Computed values

formula  symmetry  method  remark  result
TiSbP3O12  R3c  DFT-r2SCAN  -  ⟨q_Bader⟩(Ti) 2.50 e; ⟨q_Bader⟩(Sb) 3.34 e; ⟨q_Bader⟩(P) 3.93 e; ⟨q_Bader⟩(O) -1.47 e
SnRhNi  P4/nmm  DFT-r2SCAN  -  Bader volume averaged over Ni sites 11.8 Å3; Bader volume averaged over Rh sites 18.0 Å3; Bader volume averaged over Sn sites 16.0 Å3
PbTlNaCl6  P-31c  r2SCAN+rVV10  -  Bader volume averaged over Na sites 9.7 Å3; Bader volume averaged over Tl sites 17.6 Å3; Bader volume averaged over Pb sites 24.4 Å3; Bader volume averaged over Cl sites 32.9 Å3
C6H11Cl5OZr  P-1  r2SCAN+rVV10  -  effective electron mass at 8° to the [1−10] direction 3.6 mₑ; electron effective mass along a direction 21° from [100] 15 mₑ
AlTi2C  R-3m  DFT-r2SCAN  -  N(E_F) 0.31 per eV per atom
La2Rh2Ga3  C2/m  DFT-r2SCAN  -  per-atom electron population of the occupied Ga(4s) states 1.1; occupied Ga 4s band center relative to the Fermi level -6.68 eV; per-atom electron population of the occupied Ga(4p) states 2.0; occupied Ga 4p band center relative to the Fermi level -2.84 eV
ScCoP  P21/m  DFT-r2SCAN  -  J_s 0.22 T; Fermi-level spin polarization -41 %
Ga2NiY3  Pnma  DFT-r2SCAN  -  ⟨q_Bader⟩(Y) 1.52 e; ⟨q_Bader⟩(Ni) -1.26 e; ⟨q_Bader⟩(Ga) -1.64 e
V2Pt3  I4/mmm  DFT-r2SCAN  metallic, and in good metals electrons carry most of the heat  Pugh's ratio B/G 1.97; P-wave velocity V_P 4.90 km/s; shear-wave speed c_s 2.69 km/s; average sound velocity 3.00 km/s; Debye characteristic temperature 367 K; theoretical minimum κ_L 0.97 W/m-K
InZnMn4N2  P-6m2  DFT-r2SCAN  -  per-atom electron population of the occupied Mn(3d) states 5.4; occupied Mn 3d band center relative to the Fermi level -3.39 eV; per-atom electron population of the occupied Zn(3d) states 10; occupied Zn 3d band center relative to the Fermi level -7.42 eV; per-atom electron population of the occupied In(5s) states 1.2; occupied In 5s band center relative to the Fermi level -6.09 eV
PuSrNa2Br8  P2/m  r2SCAN+rVV10 shifted to the HSE06 gap  -  n(0) 1.89; high-frequency dielectric constant ε_∞ 3.57; n(589 nm) 2.05; static electronic birefringence 0.046; Δn at 589 nm 0.078; photon energy hν at the 1 per micron onset of direct absorption 1.38 eV
MnAcTeO6  Cc  r2SCAN+U  -  magnetic moment at the Mn site 3.36 Bohr magnetons
Al3CuLa2  Fmmm  DFT-r2SCAN  -  resistivity × MFP, worst axis 26.4 ×10⁻¹⁶ Ω m²
Np2RbF7  Cmmm  r2SCAN shifted to the HSE06 gap  -  refractive index along the a axis at 589 nm 1.56; index of refraction for b-polarized light (589 nm) 1.54; refractive index along the c axis at 589 nm 1.56
Bi2HfBa  R-3m  r2SCAN+rVV10  -  resistivity × MFP, worst axis 76.3 ×10⁻¹⁶ Ω m²
ZnAgRb2F6  I4/mmm  DFT-r2SCAN  -  ΔE to next VB (same spin) 0.22 eV
Sn2SbSe6  C2/m  r2SCAN+rVV10  -  calculated E_g (with SOC) 0.00 eV
Ru2Ho2O7 pyrochlore  -  DFT-r2SCAN  -  bulk elastic modulus 215 GPa
Al6Mn2Zr3  Pmmn  DFT-r2SCAN  -  shortest Mn–Al distance 2.56 Å; nearest-neighbour spacing d(Al–Al) 2.62 Å; shortest Zr–Al distance 2.84 Å
AgMgC2O6  P-1  DFT-r2SCAN  -  largest sphere-integrated spin magnetic moment 0.48 Bohr magnetons
TiZr2C3  P-3m1  DFT-r2SCAN  -  imaginary dielectric function ε_2 (interband only) at 3 eV 13; imaginary dielectric function ε_2 (interband only) at 5 eV 9.8
MnInF5  C2/c  r2SCAN+U  elastically unstable  calculated density 4.25 g/cm^3
Zr8O2N3  C2/m  DFT-r2SCAN  -  Fermi-level DOS projected onto Zr 4d orbitals (per eV per Zr atom) 0.61; Fermi-level DOS projected onto O 2p orbitals (per eV per O atom) 0.097; Fermi-level DOS projected onto N 2p orbitals (per eV per N atom) 0.14
Y2ZrIr3  P-3m1  DFT-r2SCAN  -  Bader volume averaged over Y sites 13.4 Å3; Bader volume averaged over Zr sites 13.2 Å3; Bader volume averaged over Ir sites 25.2 Å3